an intermediate along the protonolysis pathway Ta(OH)3Cl2(g) + H2O(g) → Ta(OH)4Cl(g) + HCl(g) (singlet, whose only reacting bonds are the old H-O and the new Ta-O, off the path) was studied in PBE0-D3(BJ)//ωB97X-D3(BJ) (remark: not checked against measurements), where its 298 K enthalpy referenced to the isolated reactants equals -6.4 kJ mol⁻¹.